First-principles data

Formula	Space group	Method	Result	experiment
Ni₃B (trinickel boride)	#62	r²SCAN	ρ 8.49 g cm⁻³; formation energy with respect to competing phases -13 meV per atom; E_coh 5.25 eV per atom; N(E_F) 0.65 per eV per atom	density = 8.19 g/cm³ (X-ray)
PbS₃	#11	r²SCAN+rVV10	ρ 4.95 g cm⁻³; formation energy with respect to competing phases 84 meV per atom; E_coh 3.33 eV per atom	-